Calculated properties

With LC-ωPBE-D3(BJ)/SMD//B3LYP-D4, we obtain for the wet-etch step in which aqueous F⁻ breaks the Si-N bond of the SiCN cluster model SiF₃-NHSi(CH₃)₃ (associative pathway, 3 additional explicit waters, etchant concentration 1 mol/L) (remark: this method missed its lab check; ωB97M-V's Si-N barriers are far below those from measured etch rates) a ΔG‡ at 25 °C (maximum rise in G from the reactants or any prior minimum) of 42.1 kJ mol⁻¹ and a log10 of the per-bond transition state theory rate in s⁻¹ at 25 °C in 1 M etchant of 5.4.
Calculations on the wet-etch step in which aqueous HF₂⁻ breaks the Si-O bond of the SiO₂ cluster model Si(OH)F₂-OSiH₃ (associative pathway, 6 additional explicit waters, etchant concentration 1 mol/L) with ωB97M-V/C-PCM//B3LYP-D4 (remark: this method missed its lab check) yield a ΔG‡ at 25 °C (maximum rise in G from the reactants or any prior minimum) of 35.5 kJ mol⁻¹.
Calculations on the aqueous cleavage of the In-N bond of InF2(H2O)-NHIn(OH)2(H2O) (a cluster model of InN) by HF2⁻ (3 further explicit waters, etchant at 1 mol/L, an alternative to the lowest path found, a path on which the metal first binds the new group) with PBE0-D3(BJ)/SMD//B3LYP-D4 (remark: this method missed its lab check; the metal has fewer neighbors than in many solids, so may react far more easily than its film; the metal may hold too few waters; ωB97M-V's barriers on metals are below measured ones; forms with a further bridge, which can be much lower, were left out) yield a ΔG‡ at 25 °C (maximum rise in G from the reactants or any prior minimum) of 72.8 kJ mol⁻¹.
With PBE0-D3(BJ)/SMD//B3LYP-D4, we obtain for scission of the boron–oxygen bond of BF₂-OSi(OH)₃, a cluster model of borosilicate glass, by a pair of HF molecules in water (3 more waters included explicitly, 1 mol dm⁻³ etchant with its components already associated, proceeds associatively, not by the lowest path found) (remark: this method missed its lab check; rough, as a constrained structure stands in for a saddle) a ΔG‡ at 25 °C (maximum rise in G from the reactants or any prior minimum) of 84.1 kJ mol⁻¹.
With LC-ωPBE-D3(BJ)/SMD//B3LYP-D4, we obtain for the aqueous oxidation of the Si-Si bond of SiF-Si at a corner of a ten-atom cage cut from silicon and capped with H, as on a (111) face (a cluster model of silicon) by H2O2 with F⁻ (extra explicit H2O: 3, etchant: 1 M and preassociated, oxidation: multistep) (remark: this method missed its lab check) a ΔG‡ at 25 °C (maximum rise in G from the reactants or any prior minimum) of 90.5 kJ mol⁻¹ and a log10 of the per-bond transition state theory rate in s⁻¹ at 25 °C with 1 M preformed etchant complex of -3.1.
With r2SCAN-D4/SMD//B3LYP-D4, we obtain for the oxidation of the Si–C bond of the SiC or SiCO cluster model SiF₃–CH₂SiH₃ by CH₃C(O)OOH (aq) (with 3 more explicit water molecules and 1 mol dm⁻³ etchant, oxidation in more than one step, not the most favourable route found) (remark: this method missed its lab check) a ΔG‡ at 25 °C (maximum rise in G from the reactants or any prior minimum) of 63.9 kJ mol⁻¹.
With DLPNO-CCSD(T)/CBS//B3LYP-D4 plus ωB97M-V/SMD solvation, we obtain for the oxidative attack of H₂O₂ together with NH₃ on the Si–Si bond of the silicon model cluster SiF₃-SiH₃ in water (extra explicit H2O: 3, etchant: 1 M and preassociated, oxidation: multistep) (remark: this method missed its lab check; a deeper minimum may come first, from which it would be higher) a ΔG‡ at 25 °C (maximum rise in G from the reactants or any prior minimum) of 40.9 kJ mol⁻¹ and a log10 of the per-bond transition state theory rate in s⁻¹ at 25 °C with 1 M preformed etchant complex of 5.6.
With ωB97M-V/C-PCM//B3LYP-D4, we obtain for the oxidation of the Ge–Si bond in Ge(OH)₃-SiH₃ (a cluster model of SiGe) by aqueous H₂O₂ in the presence of F⁻ (extra explicit H2O: 3, etchant: 1 M and preassociated, oxidation: multistep) (remark: this method missed its lab check; B3LYP-D4 and ωB97M-V disagree, so the saddle may be misplaced; ωB97M-V's barriers for Ge and SiGe are far above those from measured etch rates) a ΔG‡ at 25 °C (maximum rise in G from the reactants or any prior minimum) of 95.2 kJ mol⁻¹ and a log10 of the per-bond transition state theory rate in s⁻¹ at 25 °C with 1 M preformed etchant complex of -3.9.